According to PBEsol, the (1 0 0) facet of PtPdSi2 [Pmn2_1] (3.6 Å film) has a specific surface energy of 1.44 J/m2.
According to PBEsol, the (0 1 0) facet of FeNiB2 [P2_1/m] (9.0 Å film) (remark: doubtful) has a specific surface energy of 3.31 J/m2.
At the PBE level, the (0 0 1) facet of TiN (14.7 Å film) (remark: doubtful: it includes the strain energy of another functional's geometry) shows a specific surface energy of 1.17 J/m2.
According to PBEsol, the (001) surface of MnFe6 [C2/m] (14.4 Å film) (remark: doubtful) has a specific surface energy of 3.77 J/m2.
According to r2SCAN, the (10-10) facet of MgTe [P6_422] (14.2 Å film) has a specific surface energy of 0.42 J/m2.
According to PBE, the (1 1 0) facet of CsCl-type NiAl (16.2 Å film) (remark: doubtful: it includes the strain energy of another functional's geometry) has a specific surface energy of 1.53 J/m2.
According to PBEsol, the (1 0 0) facet of TiW [Cmmm] (7.8 Å film) has a specific surface energy of 2.85 J/m2.
According to EAM (force field), the (0 1 0) facet of Fe3CoPdNi [Cm] (3.6 Å film) has a specific surface energy of 1.75 J/m2.
At the PBEsol level, the (1 0 0) facet of Ga3PAs2 [Imm2] (7.9 Å film) shows a specific surface energy of 0.74 J/m2.
At the EAM (force field) level, the (0001) surface of Au2Ag [P-3m1] (14.1 Å film) shows a specific surface energy of 1.12 J/m2.
At the LDA level, the (1 1 0) facet of skutterudite RhSb3 (3.3 Å film) shows a specific surface energy of 1.09 J/m2.
According to PET-MAD-S 1.6 (machine-learned potential), the (100) surface of SnGeO4 [Cmmm] (9.7 Å film) has a specific surface energy of 1.36 J/m2.